First-principles data

| compound | symmetry | case | functional | remark | result |
|---|---|---|---|---|---|
| Sr2Mg2SiGe | P4mm | -1.5% uniaxial strain along [110] | optB88-vdW | - | N(E) within ~0.2 eV of EF 0.108 states/eV per atom; strain energy Es 1.531 meV/atom; uniaxial stress σ (positive in tension) -1.183 GPa |
| YScZn2Ga2 | P-3m1 | - | DFT (LDA) | - | N(E) within ~0.2 eV of EF 0.535 states/eV per atom |
| InB3N2Sb2 | P-4m2 | - | DFT-r2SCAN | - | N(E) within ~0.2 eV of EF 0.144 states/eV per atom |
| SnSi4GeC4 | Cm | - | r2SCAN+SOC | - | N(E) within ~0.2 eV of EF 0.079 states/eV per atom |
| NbPtS2Se2 | P-3m1 | - | LDA (VWN) | - | N(E) within ~0.2 eV of EF 0.475 states/eV per atom |
| Co2NiSi3 | C2/m | - | BEEF-vdW | - | N(E) within ~0.2 eV of EF 0.610 states/eV per atom |
| Sc2RuCo | Fm-3m | - | vdW-DF-C09 | - | N(E) within ~0.2 eV of EF 0.611 states/eV per atom; average electron speed at the Fermi level 5.324 10⁵ m/s |
| FeMn4 | I4/m | - | optB88-vdW | not the ground state; doubtful | N(E) within ~0.2 eV of EF 1.626 states/eV per atom |